First-principles data

HSE06+D3(BJ) gives Ge incorporated on the Sn sublattice (site 1 of 3) in ordered SnS1.6Se0.4 (P-3m1, #164) (1 of 15 replaced) a substitution energy of 0.9 eV.

HSE06+D3(BJ) predicts that Pb substituting for Cu in CuH6N2Br (C2/c) (1 in 4) (remark: doubtful: it includes the strain energy of another functional's geometry) has a substitution energy of 0.9 eV.

r2SCAN+rVV10 predicts that Nb2TiSnS4Se4 (C2/m, #12) has a formation energy of -1.0 eV per atom.

HSE06+D3(BJ) predicts that ordered Si0.75Ge0.25S2 (I-42m, #121) (remark: doubtful: it includes the strain energy of another functional's geometry) has an energy of mixing from GeS2 and SiS2 in the P42/nmc structure of -0.235 meV/atom.

r2SCAN+D3(BJ)-ATM gives a neutral Ge vacancy (9-fold site) in Sr2PdGe2 (C2/m) (30-atom cell) a density of states within about 0.4 eV of the Fermi level of 0.496 states/eV per atom.

PET-OMat-S (machine-learned potential) predicts that CsICl6 (11-20) (R-3m, #166) (20.0 Å slab) has a surface energy of 0.0 J/m².

PET-OMAD-S (machine-learned potential) gives Y2PdCuAl4 (Amm2, #38) a shear modulus (Hill average) of 49.06 GPa, a Young's modulus (Hill average) of 124.1 GPa, a Poisson's ratio (Hill average) of 0.264, a longitudinal speed of sound in a polycrystal of 5.417 km/s, a transverse speed of sound in a polycrystal of 3.065 km/s and an elastic Debye temperature of 386.4 K.

r2SCAN predicts that SrCd6Zn2Ag2 (Amm2, #38) has an elastic Debye temperature of 181.7 K.

Hartree-Fock gives Al2Si2S5O (Cm, #8) a shear modulus (Hill average) of 55.27 GPa, a Young's modulus (Hill average) of 138.0 GPa, a highest zone-centre vibration of the computed cell of 795.0 cm⁻¹, an energy of mixing from AlSiO3 and AlSiS3 in the P-31m structure of 104.4 meV/atom, a Poisson's ratio (Hill average) of 0.248 and a longitudinal speed of sound in a polycrystal of 7.939 km/s.

PBEsol gives a neutral Pd vacancy (site 5 of 5) in MgSc3Pd12 (P4/mmm) (32-atom cell) a density of states within about 0.4 eV of the Fermi level of 0.724 states/eV per atom.

r2SCAN predicts that Li6Ac2As3P (Cm, #8) has a formation energy of -1.1 eV per atom.

PET-OMat-S (machine-learned potential) gives Cu incorporated on the Ag sublattice (next to 5 Ag, 4 Au and 3 In) in Au2Ag3In2 (C2/m, #12) (1 of 12 replaced) a substitution energy of 0.3 eV.